Computed values

Crystal & Symmetry & Method & Result \\
\hline
CsCu₂VS₄ & P222₁, orthorhombic & r²SCAN+rVV10 & bulk modulus 27 GPa \\
monoclinic TiO & - & r2SCAN meta-GGA & bulk modulus 208 GPa \\
Bi₁₁Te₁₀Se₄Cl₆(0001) surface & R3̄m, rhombohedral & r²SCAN+rVV10 & surface energy 0.10 J/m² \\
Li₅Ru₄O₁₂ & P2/m, monoclinic & r2SCAN meta-GGA & volume 10.5 Å³ per atom \\